Computed values

With HSE06+SOC, we obtain for conduction-band electrons in trigonal Sr₃Ga₃Ge₂NbO₁₄ (space group P321) a Seebeck coefficient at 600 K and a carrier concentration of 1e+18 cm⁻³ of -611 μV K⁻¹, a Seebeck coefficient at 600 K and a carrier concentration of 1e+19 cm⁻³ of -414 μV K⁻¹, a Seebeck coefficient at 600 K and a carrier concentration of 1e+20 cm⁻³ of -230 μV K⁻¹ and a Seebeck coefficient at 600 K and a carrier concentration of 1e+21 cm⁻³ of -84 μV K⁻¹.
Calculations on hole carriers in rock-salt calcium monosulfide with HSE06+SOC yield a Seebeck coefficient at 600 K and a carrier concentration of 1e+18 cm⁻³ of 633 μV K⁻¹, a Seebeck coefficient at 600 K and a carrier concentration of 1e+19 cm⁻³ of 436 μV K⁻¹, a Seebeck coefficient at 600 K and a carrier concentration of 1e+20 cm⁻³ of 248 μV K⁻¹ and a Seebeck coefficient at 600 K and a carrier concentration of 1e+21 cm⁻³ of 101 μV K⁻¹.